Task: estimate the DD-PBE0 on HSE06 geometries result for an yttrium substitutional on lanthanum adjacent to an yttrium substitutional on lanthanum in A-lanthanum(III) oxide (charge -1, spin 1/2, about C1 symmetry, nucleus: La with 7 O at 2.31 to 2.74 Å, 3.97 Å from the atom with the most spin) (remark: the defect's images may have set the spin's place; the isotropic part lacks core polarization).
Answer: isotropic HFCC for lanthanum-139 15.4 MHz and ¹³⁹La dipolar hyperfine term A_dip (A∥ = A_iso + 2A_dip) 0.36 MHz